Calculated properties

V2Co3O8 (Cmc2_1)
functional: r²SCAN+U and HSE06
strongest infrared line: 783 cm-1
strongest infrared line's intensity: 2515 km/mol
total infrared intensity: 11070 km/mol
highest polar longitudinal frequency: 924 cm-1